Computed values

| compound | case | theory | remark | core-level In 3d binding-energy shift (relative to its element's mean in the defect-free film) [eV] |
|---|---|---|---|---|
| glassy InGaZnO₄ | In atom (with a share of the trapped electrons; neighbours O at 2.11, 2.17 and 2.25 Å; nearest metal Zn at 2.56 Å; 3.93 Å from the defect) at interstitial H (charge -1; as a hydroxyl; nearest metals Ga at 2.3 Å, In at 2.4 Å, Ga at 2.4 Å, Ga at 2.6 Å and In at 3.0 Å) | LAK ΔSCF on r2SCAN geometries | not checked against measurements; a learned potential made the glass; metals trap two of the electrons, and in HSE06 such forms are almost never as stable as charge +1; includes a lasting rearrangement of the glass; without the cell's charged background, about 0.2 eV higher per unit of positive charge | -0.40 |